Simulation summary

r2SCAN gives Ca2 Ge2 In1 (space group #127) a volume of 24.0 Å³/atom.
r2SCAN gives Nb2 Ti3 Zn3 (space group #71) an electrons per atom (filled shells, Ti 3d) of 3.1, a band centre from the Fermi level (filled shells, Ti 3d) of -1.43 eV, an electrons per atom (filled shells, Nb 4d) of 4.5, a band centre from the Fermi level (filled shells, Nb 4d) of -1.86 eV, an electrons per atom (filled shells, Zn 3d) of 9.9 and a band centre from the Fermi level (filled shells, Zn 3d) of -7.19 eV.
r2SCAN predicts that Ba2Zn4Sn3Bi (space group P-4m2) has a permittivity at 633 nm (ε1) of 7.3 and a permittivity at 633 nm (ε2) of 25.
r2SCAN gives As1 Cd1 Cu1 H1 O5 (space group #62) a shear modulus of 39.1 GPa, a Young's modulus of 104 GPa, a Poisson ratio of 0.33, a density of 5.57 g/cm³, a hydrostatic bulk modulus of 97.9 GPa and a universal anisotropy index of 0.35.
r2SCAN gives Al4 Sr3 Zn1 (space group #59) a volume of 28.1 Å³/atom.
r2SCAN gives the 99Ru Mössbauer spectrum of B1 Ga2 Ru3 Sc3 (space group #189) an isomer shift against Ru metal (Ru) of -0.26 mm/s, a quadrupole coupling (Ru) of -0.47 mm/s, a field gradient Vzz (Ru) of -6.05 ×10²¹ V/m² and a field gradient's asymmetry (Ru) of 0.46.
r²SCAN+rVV10 shifted to the HSE06 gap predicts that La6IrBr10 (space group P-1) has a refractive index at 589 nm (at 11° from a) of 1.71, a refractive index at 589 nm (at 26° from b) of 1.86 and a refractive index at 589 nm (at 49° from c) of 2.16.
r²SCAN+rVV10 predicts that HfInBi2 (space group R-3m) has a resistivity times mean free path along worst axis of 251 ×10⁻¹⁶ Ω m².
r2SCAN predicts that VFeZn (space group P3m1) has a magnetisation of 0.33 T and a spin polarisation at Fermi level of 64 %.
r2SCAN gives Au3 Sb4 V2 (space group #194) a mean Bader charge (V) of 0.94 e, a mean Bader charge (Au) of -0.50 e and a mean Bader charge (Sb) of -0.10 e.
r2SCAN predicts that Ba2 Ge1 Li4 Si1 (space group #25) has a wavelength (dip in reflectance) of 630 nm and a reflectance (dip in reflectance) of 42 %.
r²SCAN+rVV10 gives Ge3 I2 Se2 (space group #12) a volume of 28.6 Å³/atom.
r2SCAN gives La4 Mg3 (space group #139) an interband ε2 (0.5 eV) of 62, an interband ε2 (0.75 eV) of 56, an interband ε2 (1 eV) of 54, an interband ε2 (1.25 eV) of 38, an interband ε2 (1.5 eV) of 28 and an interband ε2 (2 eV) of 19.
r²SCAN shifted to the HSE06 gap gives Ga1 Na1 O4 Pd1 (space group #74) a refractive index at long wavelengths of 2.24, an electronic permittivity of 5.03, a refractive index at 589 nm of 2.37, a birefringence at long wavelengths of 0.273, a birefringence at 589 nm of 0.328 and a Abbe number of 13.
r2SCAN predicts that Pb2CoPaS5 (space group Cmc21) has a nearest neighbours (Co–S) of 2.31 Å, a nearest neighbours (Pa–S) of 2.61 Å and a nearest neighbours (Pb–S) of 2.79 Å.
r2SCAN predicts that Ge1 Rh1 V1 (space group #129) has an electrons per atom (filled shells, V 3d) of 4.0, a band centre from the Fermi level (filled shells, V 3d) of -2.12 eV, an electrons per atom (filled shells, Rh 4d) of 8.4, a band centre from the Fermi level (filled shells, Rh 4d) of -3.12 eV, an electrons per atom (filled shells, Ge 4s) of 1.4 and a band centre from the Fermi level (filled shells, Ge 4s) of -10.02 eV.